crystal, system, method, remark, a_iso(¹¹B) [MHz], ¹¹B anisotropic hyperfine constant b (A∥ = a + 2b) [MHz], ¹¹B quadrupolar coupling constant C_Q [MHz], Voronoi spin population of the atom [electrons]
c-boron nitride, "V_N–S_N center, charge +1, spin 1/2, about Cs symmetry, nucleus: B with 3 N at 1.54 to 1.66 Å and 1 B at 2.00 Å, 2.71 Å from the atom with the most spin", PBEsol on HSE06 geometries, "a lower, rearranged state exists", 69.0, 9.32, 0.74, 0.111